Calculated properties

K2Pb(OH)6 [R-3] by r2SCAN+rVV10 => formation energy from the elements -1.31 eV atom⁻¹
LiTlO2 [I41/amd] by r2SCAN meta-GGA => formation energy from the elements -1.24 eV atom⁻¹
Y2Ge3 (yttrium germanide) [Immm] by r2SCAN meta-GGA => formation energy from the elements -0.81 eV atom⁻¹
Bi3ScO6 (bismuth scandium oxide) [Ia-3] by r2SCAN meta-GGA => formation energy from the elements -1.80 eV atom⁻¹
TiSe (titanium selenide) [P-6m2] by r2SCAN meta-GGA => formation energy from the elements -1.28 eV atom⁻¹ [lab value: TiSe (phase not stated): formation enthalpy -222 kJ/mol (298.15 K, provisional value, uncertainty 42 kJ/mol, phase homogeneity range uncertain, calorimetry)]
Pd5HgSe (palladium mercury selenide) [P4/mmm] by r2SCAN meta-GGA => formation energy from the elements -0.23 eV atom⁻¹
MgV2O5 (magnesium vanadium oxide) [Cmcm] by HSE06 hybrid DFT => formation energy from the elements -2.71 eV atom⁻¹
Bi2GeTe4 [R-3m] by optB86b-vdW => formation energy from the elements -0.18 eV atom⁻¹ [lab value: formation enthalpy -149.8 kJ/mol (298 K, EMF)]
Ge8Te7Se [R3m] by r2SCAN+rVV10 => formation energy from the elements -0.05 eV atom⁻¹
Ti4NbN4 [I4/m] by r2SCAN meta-GGA => formation energy from the elements -1.71 eV atom⁻¹
Ba3LaH8 [Pm-3m] by r2SCAN meta-GGA => formation energy from the elements -0.61 eV atom⁻¹
Y6Ir5 [I4/mmm] by r2SCAN meta-GGA => formation energy from the elements -0.81 eV atom⁻¹
HfNiSi (hafnium nickel silicide) [Pnma] by r2SCAN meta-GGA => formation energy from the elements -0.91 eV atom⁻¹
Be2GeSiP4 [I-4] by r2SCAN meta-GGA => formation energy from the elements -0.40 eV atom⁻¹
intermetallic Th2TiAl3 [R-3m] by r2SCAN meta-GGA => formation energy from the elements -0.40 eV atom⁻¹
RaBi2Mo4O16 (radium bismuth molybdenum oxide) [C2/c] by r2SCAN+rVV10 => formation energy from the elements -2.17 eV atom⁻¹
MnCo5Ga2 [P4/mmm] by r2SCAN meta-GGA => formation energy from the elements -0.19 eV atom⁻¹
zeta-Mn2N [Pbcn] by r2SCAN meta-GGA => formation energy from the elements -0.46 eV atom⁻¹
BaNiH3 (barium nickel hydride) [P63/mmc] by r2SCAN meta-GGA => formation energy from the elements -0.42 eV atom⁻¹
HgCd4Te5 (mercury cadmium telluride) [R3m] by r2SCAN+rVV10 => formation energy from the elements -0.44 eV atom⁻¹
Hf3Fe2Si3 (hafnium iron silicide) [Cmcm] by r2SCAN meta-GGA => formation energy from the elements -0.70 eV atom⁻¹
Ni5SiO4(BO3)2 [Pnma] by r2SCAN+U => formation energy from the elements -1.96 eV atom⁻¹
rhombohedral double perovskite Ba2BiTaO6, non-spin-polarized by r2SCAN meta-GGA => formation energy from the elements -2.77 eV atom⁻¹
Ca6Co3FeO12 [C2] by r2SCAN+U => formation energy from the elements -2.44 eV atom⁻¹